Calculated properties

SG4 run on MgIr8, (110) film, about 12 Å thick ({100} on the underlying cubic axes) finished: density of states within about 0.2 eV of the Fermi level = 1.121 states/eV per atom
DFT (PBEsol) run on Ta₂Ti₃WMo₁₀ (space group Pmmm) finished: computed band gap = 0.0 eV
DFT (PBEsol) run on Nb2NiAl3 (space group P63/mmc), neutral Al-on-Ni antisite, 36-atom cell, from the pure elements finished: formation energy = 1.0 eV
DFT (PBEsol) run on TaCrN (space group P31m), (101̄0) facet, 8.7 Å slab finished: surface energy = 2.8 J/m2
DFT-LDA run on ZnBF₅ (space group C2/c), Bi_{Zn}, 1/4 substitution finished: net spin moment of the cell = 1 μB, largest spin moment on one atom = 0.353 μB
HSE12s run on Mg4In5Ga (space group P4/mmm), (110) surface, 9.1 Å film (remark: doubtful: it includes the strain energy of another functional's geometry) finished: surface energy = 0.6 J/m2
HSE06 hybrid DFT run on YbBr2 (space group Pbcn), (001) surface, 10.8 Å film finished: computed smallest direct gap = 3.062 eV
r2SCAN meta-GGA run on Sc3GeN2 (space group P63/mmc), neutral Sc vacancy (3-fold site), 36-atom cell, from the pure elements finished: formation energy = 4.0 eV
r2SCAN meta-GGA run on Sc₂₀TaGe₁₁ (space group Amm2) finished: lattice constant a = 11.80 Å, lattice constant b = 13.90 Å, lattice constant c = 7.908 Å
DFT (PBEsol) run on NbWCo₁₀Pt₂Al₂ (space group Imm2) finished: formation energy = -0.2 eV/atom
SevenNet-l3i5 (machine-learned potential) run on Sc₂PtPd (space group Fm3̄m) finished: formation energy = -1.1 eV/atom
r2SCAN meta-GGA run on CsK₂Cl₃ (space group Immm), (010) facet, 13.1 Å slab finished: electron affinity = 0.7 eV
r2SCAN meta-GGA run on Pd2CuIn (space group P3m1), (11-20) surface, 8.7 Å film finished: mean distance to the nearest neighbour = 2.517 Å, distance between the film's outermost nuclei = 9.412 Å, shortest distance between two atoms = 2.347 Å
HSE06 hybrid DFT run on La4N2SSe2 (space group C2/m), (010) surface, 6.0 Å film finished: computed band gap = 0.6 eV
mBEEF run on La₂Zn₂Al₃ (space group Cmcm) (remark: doubtful: it includes the strain energy of another functional's geometry) finished: formation energy = -0.4 eV/atom
HSE06 hybrid DFT run on delta-Pd2Al3 (space group P-3m1), Ag substituting for Pd, 1 in 18 (remark: doubtful: it includes the strain energy of another functional's geometry) finished: substitution energy = 2.1 eV